DFT results

| Formula | Space group | Case | Theory | Energy relative to the unstrained cell [meV/atom] | Mean in-plane stress, positive in tension [GPa] |
|---|---|---|---|---|---|
| Hg3MnSe4 | P-43m | +1% (111) biaxial strain, out-of-plane dimension fixed | MACE-MPA-0 (machine-learned potential) | 1.697 | 0.900 |